First-principles data

Q: What does PET-MAD-S 1.6 (machine-learned potential) give for Si6Ge3CSn2 in Cm, no. 8 (-1.5% (001) biaxial strain)?
A: The E_strain is 4.840 meV per atom and the average of the two in-plane principal stresses (tension taken as positive) is -2.451 GPa.

Q: What does DFT-PBE give for NiWNb2Mo4 in P4/mmm, no. 123 (+1.5% biaxial strain in (001), no Poisson relaxation) (remark: doubtful)?
A: The E_strain is 11.30 meV per atom.

Task: estimate the MACE-MPA-0 (machine-learned potential) result for CdSnO3 in R32, no. 155 (+3% biaxial strain in (0001), no Poisson relaxation).
Answer: E_strain 24.96 meV per atom and average of the two in-plane principal stresses (tension taken as positive) 9.314 GPa

Task: estimate the PET-MAD-S 1.6 (machine-learned potential) result for Ti2IrPtSi4 in Pm (+1% uniaxial strain along [010]).
Answer: E_strain 0.559 meV per atom and axial stress under uniaxial loading (tensile positive) 1.250 GPa

Task: estimate the DFT-PBEsol result for KLi3GeO4 in P-1, no. 2 (-0.5% (001) biaxial strain).
Answer: E_strain 0.369 meV per atom and average of the two in-plane principal stresses (tension taken as positive) -0.665 GPa

Task: estimate the r2SCAN+rVV10 result for ordered CdSe0.5Te0.5 in R3m, no. 160 (-1% (0001) biaxial strain).
Answer: E_strain 1.528 meV per atom and average of the two in-plane principal stresses (tension taken as positive) -0.786 GPa

Q: What does PW91 give for willemite-II Si3N4 in I-43d (+1.5% uniaxial strain along [111]) (remark: doubtful: it includes the strain energy of another functional's geometry)?
A: The E_strain is 0.905 meV per atom.

Task: estimate the DFT-PBEsol result for ordered Sn0.75Ge0.25O2 in I-42m, no. 121 (-1.2% (001) biaxial strain).
Answer: E_strain 4.112 meV per atom and average of the two in-plane principal stresses (tension taken as positive) -5.099 GPa

Q: What does MACE-MPA-0 (machine-learned potential) give for BaSrZrTiO6 in Pmm2 (+1.5% uniaxial strain along [001])?
A: The E_strain is 1.096 meV per atom and the axial stress under uniaxial loading (tensile positive) is 1.562 GPa.

Task: estimate the PET-OMat-S (machine-learned potential) result for RuCo3GeSi3 in R3 (-0.75% biaxial strain in the (0001) plane).
Answer: E_strain 1.466 meV per atom and average of the two in-plane principal stresses (tension taken as positive) -2.660 GPa

Q: What does PET-MAD-S 1.6 (machine-learned potential) give for ordered In0.5Ga0.25Al0.25N in Pm, no. 6 (uniaxially strained by +1% along [001])?
A: The E_strain is 0.910 meV per atom and the axial stress under uniaxial loading (tensile positive) is 2.171 GPa.

Task: estimate the PW91 result for zinc-blende ZnS in F-43m (-1% uniaxial strain along [111]).
Answer: E_strain 0.601 meV per atom and axial stress under uniaxial loading (tensile positive) -1.002 GPa

Q: What does WC give for a 2D sheet of ordered In0.5Ga0.5Se (+4.8% equibiaxial in-plane strain)?
A: The E_strain is 33.08 meV per atom and the average in-plane stress σ_2D (+ tensile, − compressive) is 2.984 N/m.

Q: What does DFT-PBEsol give for ordered Sn0.5Ge2.5N4 in Pm, no. 6 (-1.2% (001) biaxial strain)?
A: The E_strain is 3.317 meV per atom and the average of the two in-plane principal stresses (tension taken as positive) is -3.273 GPa.

Q: What does PET-OMAD-S (machine-learned potential) give for MoN in P63/mmc (-1.6% biaxial strain in the (0001) plane)?
A: The E_strain is 9.637 meV per atom and the average of the two in-plane principal stresses (tension taken as positive) is -10.16 GPa.

Task: estimate the PET-OMat-S (machine-learned potential) result for paraelectric SnPS3 (+1.5% (001) biaxial strain).
Answer: E_strain 1.098 meV per atom and average of the two in-plane principal stresses (tension taken as positive) 0.444 GPa

Task: estimate the MACE-MPA-0 (machine-learned potential) result for YNi2Si2 in I4/mmm, no. 139 (+0.75% (001) biaxial strain).
Answer: E_strain 0.952 meV per atom and average of the two in-plane principal stresses (tension taken as positive) 1.321 GPa

Task: estimate the rigid-ion Morse (force field) result for anatase-type SnO2 in I41/amd (-3% uniaxial strain along [110]).
Answer: E_strain 7.157 meV per atom and axial stress under uniaxial loading (tensile positive) -5.694 GPa

Q: What does DFT-PBEsol give for SnSSe in R3m, no. 160 (ε = +1.6% along [1-100], all other strain components zero)?
A: The E_strain is 1.379 meV per atom and the axial stress under uniaxial loading (tensile positive) is 1.151 GPa.

Task: estimate the PET-OMat-S (machine-learned potential) result for MgNiO2 in C2/m, no. 12 (+1.5% (001) biaxial strain).
Answer: E_strain 4.283 meV per atom and average of the two in-plane principal stresses (tension taken as positive) 4.705 GPa

Task: estimate the DFT-r2SCAN result for In2Ge2O7 in Fd-3m (-2% biaxial strain in the (001) plane).
Answer: E_strain 13.36 meV per atom and average of the two in-plane principal stresses (tension taken as positive) -9.983 GPa

Q: What does SevenNet-l3i5 (machine-learned potential) give for ordered CdS0.8Se0.2 in R3m, no. 160 (+1.6% biaxial strain in (10-10), no Poisson relaxation)?
A: The E_strain is 4.883 meV per atom and the average of the two in-plane principal stresses (tension taken as positive) is 1.759 GPa.

Q: What does rigid-ion Morse (force field) give for rutile (TiO2) (sheared by +3.6% between the [110] and [001] axes)?
A: The E_strain is 5.726 meV per atom and the shear stress is 4.875 GPa.

Q: What does DFT-PBE give for monoclinic ZrO2 in P21/c (-0.75% biaxial strain in the (001) plane)?
A: The E_strain is 1.669 meV per atom and the average of the two in-plane principal stresses (tension taken as positive) is -2.737 GPa.